{"compound": "In2Al2N3Sb", "space_group": "#8", "method": "r2SCAN", "average of the 4 shortest interatomic distances from the Sb site [angstrom]": 2.617}